Simulation summary

harmonic transition-state theory on RPBE//rev-vdW-DF2 predicts that the reaction Ru(dmpd)2* → Ru(CH3C(CH)CHC(CH2)CH3)(dmpd)* + H* on Ru(0001) precovered with 1.3 dmpd per nm² (1.59 nm² cell, dmpd: 2,4-dimethylpentadienyl) (remark: may be too fast, as any rise to the separated fragments isn't counted; the reactant is unbound in this method, so this means little) has a base-10 logarithm of the forward reaction rate constant in s⁻¹ at 200 °C of 9.3, a base-10 logarithm of the forward reaction rate constant in s⁻¹ at 300 °C of 10.1 and a base-10 logarithm of the forward reaction rate constant in s⁻¹ at 400 °C of 10.6.